We ran r2SCAN+rVV10 on orthorhombic antiperovskite Sr3SiO and found that its 3p-projected electron count per Si site in the occupied bands is 4.4, its mean energy of the filled silicon 3p states measured from the valence band edge is -1.08 eV, its 2p-projected electron count per O site in the occupied bands is 5.4 and its mean energy of the filled oxygen 2p states measured from the valence band edge is -4.15 eV. When Ni13Rh2 (P-1) is calculated with DFT (r2SCAN), the 3d-projected electron count per Ni site in the occupied bands is 8.8, the nickel 3d band centre (filled states only, Fermi level at zero) is -2.35 eV, the 4d-projected electron count per Rh site in the occupied bands is 8.4 and the rhodium 4d band centre (filled states only, Fermi level at zero) is -3.27 eV. We ran DFT (r2SCAN) on Y2Ni3CuSi4 (P-4m2) and found that its 3p-projected electron count per Si site in the occupied bands is 3.1 and its silicon 3p band centre (filled states only, Fermi level at zero) is -3.62 eV. When K2CuH3 (Cmce) is calculated with DFT (r2SCAN), the 3p-projected electron count per K site in the occupied bands is 6.0, the mean energy of the filled potassium 3p states measured from the valence band edge is -14.27 eV, the 3d-projected electron count per Cu site in the occupied bands is 9.8, the mean energy of the filled copper 3d states measured from the valence band edge is -1.41 eV, the 1s-projected electron count per H site in the occupied bands is 1.5 and the mean energy of the filled hydrogen 1s states measured from the valence band edge is -3.01 eV.